DFT results

Crystal, System, Method, Remark, Result
the reaction Mo((CH3)3CNH)((CH3)3CN)(NH)* → Mo((CH3)3CNH)((CH3)3CN)N* + H* on Mo/N-terminated β-Mo2N(001), -, rev-vdW-DF2, this method puts whole depositions too far uphill, ΔrE for separately adsorbed species -0.13 eV
hydroxylated α-Al2O3(0001) surface bearing 15.3 bridging OH per nm², "reaction O-H* + Ge(OMe)4 → O-Ge(OMe)3* + MeOH (first ligand exchange), A_cell = 1.37 nm²", r2SCAN+rVV10, not checked against measurements, ΔE from infinitely separated reactants to infinitely separated products -0.61 eV; overall reaction energy at the most favourable site found (isolated reactants → isolated products) -0.85 eV; reaction energy from isolated reactants to adsorbed products (before desorption) -1.36 eV; ΔE_des (gaseous product) 0.75 eV
uncovered GaAs (110) crystal face, "etch step *AsH2 + *AsH → *As + AsH3(g) (AsH3 forming from AsH2 and a neighbouring AsH; once the site has reacted with 3 HF), A_cell = 1.35 nm²", rev-vdW-DF2//r2SCAN+rVV10, not checked against measurements; the initial surface may have a lower form; the product's form varies between like surfaces; the reference surface relaxed to a lower form, energy change on reaction to the separated products 1.10 eV; ΔEr with products still adsorbed 0.26 eV
N2H4* → 2 NH2* on NH-precovered Ru(10-15) (8.9 NH/nm²), slab cell with a surface area of 1.35 nm², r2SCAN+rVV10//rev-vdW-DF2, not checked against measurements, ΔrE for separately adsorbed species -2.33 eV
surface reaction SiH4(ads) → SiH3(ads) + H(ads) on Co/Si-terminated CoSi(100) initially covered with PF3 at 4.3 per nm², slab cell with a surface area of 1.17 nm², RPBE//rev-vdW-DF2, not checked against measurements, ΔrE for separately adsorbed species 0.12 eV
amorphous Si40O70 cell representing SiOₓ at x = 1.75, "reaction Si-Si + HBr → Si-Br + H-Si of one molecule with one Si-Si bond, cleaving one typical 2.32 Å bond, attacked Si center with 3 O and 1 Si ligands, leaving Si with 2 O and 2 Si, angles to the bond at the leaving atom 106°, 106° and 117°", PBE0-D3(BJ) on r2SCAN+rVV10 geometries, the same calculation in r2SCAN+rVV10 missed its lab check on reaction energies; the glass is a bond-switching model; other bonds change too, reaction energy relative to the gas-phase molecule and the pristine glass (negative = exothermic) 2.16 eV
RuH(PF3)4(ads) → RuH(PF3)3(ads) + PF3(ads) on mixed-terminated (Al/Ru) RuAl(110), -, optB88-vdW//rev-vdW-DF2, this method puts whole depositions too far uphill, ΔrE for separately adsorbed species -1.01 eV
reaction Co(Me-amd)2* + H* → Co(Me-amd)* + HMe-amd* on Co(0001), "HMe-amd: N,N'-dimethylacetamidine, Me-amd: N,N'-dimethylacetamidinate", optB88-vdW//rev-vdW-DF2, this method puts whole depositions too far uphill, ΔrE for separately adsorbed species 0.50 eV
reaction SiCl* + H* → HCl* + Si* on Ni/Si-terminated NiSi(010) (axes b < a < c), -, RPBE//rev-vdW-DF2, not checked against measurements, ΔrE for separately adsorbed species 1.62 eV
reaction Zr(CH3)Cp2* → ZrCp2* + CH3* on Al-terminated D023-ZrAl3(110), -, r2SCAN+rVV10//rev-vdW-DF2, this method puts whole depositions too far uphill, ΔrE for separately adsorbed species -0.01 eV
amorphous Zn2SiO4 network, "reaction Zn-O + H2 → Zn-H + H-O of one molecule with one Zn-O bond, one representative site: d(Zn–O) = 2.07 Å, attacked Zn neighbors 5 O, leaving O neighbors 1 Si + 3 Zn, ∠Zn–O–X = 96°, 117°, 121° from this bond", PBE0-D3(BJ) on r2SCAN+rVV10 geometries, the same calculation in r2SCAN+rVV10 missed its lab check on reaction energies; a learned potential made the glass; other bonds change too; the search is unsure in glasses with a metal; reducing the cations instead may be far more favourable, reaction energy relative to the gas-phase molecule and the pristine glass (negative = exothermic) 1.42 eV
the reaction MoO2* → MoO* + O* on Si-terminated Mo3Si(110) precovered with 14.8 Si per nm², 1.35 nm² cell, optB88-vdW//rev-vdW-DF2, this method puts whole depositions too far uphill; the surface itself rearranges; a ligand has nearly left the adsorbed molecule; an adsorbed state may be short-lived; the layer has a lower arrangement that the search missed, ΔrE for separately adsorbed species -1.14 eV
H12Si108 model of a-Si:H with 10% H, "reaction Si-H + CH3OH → Si-OCH3 + H2 of one molecule with one Si-H bond, selected Si–H bond, r = 1.5 Å, low TS energy, Si (attacked) 1.50 Å from H and 2.35, 2.45, 2.49 Å from its Si neighbours, H (leaving) bound to 1 Si", PBE0-D3(BJ) on r2SCAN+rVV10 geometries, the same calculation in r2SCAN+rVV10 missed its lab check on reaction energies; a learned potential made the glass; some cells of the glass have a lower form; counted from a lower form of the glass, "energy of reaction (referenced to the free gas and pristine glass, with the byproduct desorbed to the gas phase, negative when favorable) -0.67 eV"
amorphous sp²-BN, "reaction B-N + HBr → B-Br + H-N of one molecule with one B-N bond, mean value for 3 representative bonds", PBE0-D3(BJ) on r2SCAN+rVV10 geometries, the same calculation in r2SCAN+rVV10 missed its lab check on reaction energies; the glass is a bond-switching model; many such bonds gave no path; at some sites the attacked bond doesn't fully break, reaction energy relative to the gas-phase molecule and the pristine glass (negative = exothermic) 1.30 eV
reaction SiH2I2* → SiH2I* + I* on Si-terminated IrSi(011) (axes b < a < c) precovered with 4.4 PF3 per nm², slab cell with a surface area of 1.57 nm², r2SCAN+rVV10//rev-vdW-DF2, not checked against measurements; an adsorbed state may be short-lived, ΔrE for separately adsorbed species -0.49 eV
4H-SiC(0001) surface with each topmost Si atom terminated by one H atom, "etch step (*C)3Si• + ClF3(g) → (*C)3SiF + ClF2(g) (the dangling bond taking F from ClF3), A_cell = 0.98 nm²", HSE06-D3(BJ)//r2SCAN+rVV10 with a ωB97M-V cluster correction, not checked against measurements; a structure isn't fully relaxed; on the hexagonally stacked one of this polytype's two terraces, relative energy of the separated products (separated reactants = 0) -4.72 eV
surface reaction SiH2I2_ad → SiH2I_ad + I_ad on Si-terminated NbSi2(10-12) in the presence of 16.3 coadsorbed F per nm², slab cell with a surface area of 1.53 nm², RPBE//rev-vdW-DF2, "not checked against measurements; the surface itself rearranges; it may split as it lands; the layer rearranges into a higher form than its reference, and a lower one may exist; an adsorbed state may be short-lived; the layer has a lower arrangement that the search missed; may include a further rebuilding of the surface", ΔrE for separately adsorbed species 2.03 eV
dissociation step *OC(O)CC(O)O → *CC(O)O + *CO2 on the (100) facet of Ir, -, RPBE//rev-vdW-DF2, not checked against measurements, ΔrE for separately adsorbed species 0.24 eV
the reaction Al(N(CH3)2)2(Me-amd)* → Al(N(CH3)2)2* + Me-amd* on Al/Cu-terminated η2-CuAl(001) (axes b < c < a), "Me-amd: N,N'-dimethylacetamidinate", r2SCAN+rVV10//rev-vdW-DF2, this method puts whole depositions too far uphill, ΔrE for separately adsorbed species -0.58 eV
reaction NH3* + Br* → NH2* + HBr* on Mo/Si-terminated tetragonal MoSi2(110), -, optB88-vdW//rev-vdW-DF2, not checked against measurements, ΔrE for separately adsorbed species 1.36 eV
otherwise H-terminated Ge(001)-(2×1), "reaction CH3* + H* → CH4(g) (recombinative desorption) at facing atoms of two dimer rows (Ge-CH3 and Sn-H), in-plane supercell area 2.56 nm²", r2SCAN+rVV10, not checked against measurements, E_rxn to fully separated products 0.99 eV; energy of reaction to the adsorbed products (desorption not included) 0.85 eV; energy required to desorb the gaseous product 0.14 eV
reaction Ti(cyclo[CCHCHCHCH])Cl3* → TiCl3* + cyclo[CCHCHCHCH]* on Si/Ti-terminated C54-TiSi2(131) (axes a < b < c), -, r2SCAN+rVV10//rev-vdW-DF2, "this method puts whole depositions too far uphill; an adsorbate's ring lies on the surface, and has nearly left its metal; close to its periodic image, so may depend on the cell's size", ΔrE for separately adsorbed species -1.44 eV
clean monoclinic HfO2(-111), "reaction AlMe2Cl → AlMeCl* + Me* (dissociative adsorption), A_cell = 1.31 nm²", RPBE//r2SCAN+rVV10, not checked against measurements; other bonds change too, relative energy of the product (non-interacting reactants taken as zero) -0.66 eV
reaction CH3OH* → CH3* + OH* on Mo(110) precovered with 1.7 PhEt per nm², "1.75 nm² cell, PhEt: ethylbenzene", optB88-vdW//rev-vdW-DF2, not checked against measurements; the search may have missed a lower arrangement of the layer, ΔrE for separately adsorbed species -1.88 eV
the reaction Hf(N(CH3)2)2Cp(NH)* → Hf(N(CH3)2)Cp(NH)* + N(CH3)2* on Hf/N-terminated HfN(100), -, RPBE//rev-vdW-DF2, this method puts whole depositions too far uphill, ΔrE for separately adsorbed species -0.68 eV
CH3CCCHCCHCH(ads) → CHCHCCHC(ads) + CH3C(ads) on mixed-terminated (Co/Si) CoSi2(110), -, optB88-vdW//rev-vdW-DF2, not checked against measurements, ΔrE for separately adsorbed species 0.10 eV
"Ge(110) with a full layer of H, one on each top Ge atom", "etch step (*Ge)(*GeH)GeI2 + I(g) → (*Ge)GeI3 + *GeH• (I• breaking the Ge-Ge chain bond; once the site has reacted with 1 HI), 1.36 nm² slab cell", r2SCAN+rVV10, not checked against measurements; other bonds change too; without the halogen atom's spin-orbit coupling, energy change from the separated reactants to the product -1.67 eV
α-cristobalite SiO2(101) with 4.9 single silanols per nm², "reaction O-AlMe(OiPr)* + N2H4 → O-Al(OiPr)(NHNH2)* + CH4 (co-reactant's ligand exchange; following O-H* + AlMe2(OiPr) → O-AlMe(OiPr)* + CH4; the grafted Al is bonded to one O and one OH of the surface), 1.63 nm² cell", HSE06-D3(BJ)//r2SCAN+rVV10 with a ωB97M-V cluster correction, not checked against measurements, ΔE from infinitely separated reactants to infinitely separated products -0.67 eV; reaction energy from isolated reactants to adsorbed products (before desorption) -0.84 eV; ΔE_des (gaseous product) 0.17 eV
Zn(C2H5)2* + WO2Cl2* → Zn(C2H5)2Cl* + WO2Cl* on W(110), -, RPBE//rev-vdW-DF2, this method puts whole depositions too far uphill; a pose with a barely broken bond is lower; a bond is so stretched that an adsorbate may be little more than its pieces, ΔrE for separately adsorbed species 0.45 eV
reaction Rh(cod)(Cp)* + O* → Rh(cyclo[CCHCHCHCH])(cod)* + OH* on Rh(100), "cod: 1,5-cyclooctadiene", r2SCAN+rVV10//rev-vdW-DF2, "this method puts whole depositions too far uphill; an adsorbate's ring lies on the surface, and has nearly left its metal", ΔrE for separately adsorbed species -2.50 eV
"Si0.5Ge0.5(100)-(2×1), with one H on each dimer atom", "etch step (*Si)GeH3 → *SiH + GeH2(g) (GeH2 leaving; once the site has reacted with 2 H2), at the Ge that starts bonded to H at 1.53, H at 1.53, H at 1.54 and Si at 2.40 Å, whose 1.53 Å bond breaks, whose 2.40 Å bond breaks, 1.22 nm² cell", HSE06-D3(BJ)//r2SCAN+rVV10 with a ωB97M-V cluster correction, r2SCAN+rVV10 missed its lab check on desorption; may include the relief of strain in an etched pit; one random arrangement of the alloy, energy change on reaction to the separated products 1.83 eV
adsorbed CH4 → adsorbed CH3 + adsorbed H on θ-CuAl2(101) with Al/Cu termination, -, RPBE//rev-vdW-DF2, not checked against measurements, ΔrE for separately adsorbed species 0.36 eV